Calculated properties

1. Sr2HfSnO6 (#225): GW (G₀W₀@PBE) calculated energy gap 5.3 eV
2. Ta2O5 (#65), (001) biaxial strain, ε∥ = +1%, ε⊥ = 0: HSE06@PBE calculated energy gap 4.0 eV [experimental value: unstrained Ta2O5 (orthorhombic): band gap 4.1 eV]
3. Pb2SeSO6 (#6), +2% isotropic strain within the (010) plane: HSE06@PBE calculated energy gap 4.1 eV
4. Al2Ge4O11 (P-1): HSE06@PBE calculated energy gap 4.2 eV
5. CsGeBr2I (#38): PBE+D3 calculated energy gap 0.9 eV
6. HfZr2Ti2O10 (#166): GGA-PBE calculated energy gap 1.7 eV
7. ZnSc2SiO6 (#87): HSE06+D3(BJ) calculated energy gap 3.8 eV
8. GeO2 (#46): r²SCAN calculated energy gap 4.3 eV [experimental value: GeO2 (amorphous): optical gap 5.63 eV]
9. Cd2Zn2Se3Te (#8), -4.5% isotropic strain within the (001) plane: HSE06@PBE calculated energy gap 0.9 eV
10. Al5P2As3 (#44), at the lattice parameters of Ga5P2As3: r²SCAN calculated energy gap 1.7 eV
11. GeSe2, nanosheet, at the lattice parameters of GeS2: GGA-PBE calculated energy gap 0.5 eV
12. AgNiCu2 (#99), at the lattice parameters of CoNiCu2: GGA-PBEsol calculated energy gap 0.0 eV
13. Au2BiAsO8 (#5), [100] axis strained uniaxially by +1%: HSE06@PBE calculated energy gap 2.4 eV
14. Ge2BiSb3Te8 (Pm), +4.5% shear strain between [100] and [010]: GGA-PBEsol calculated energy gap 0.0 eV
15. Cu3In2GaSe6 (#115), +1% isotropic strain within the (001) plane: GGA-PBE calculated energy gap 0.0 eV
16. Hf3S2Se3Te (#156): PBE+SOC calculated energy gap 0.0 eV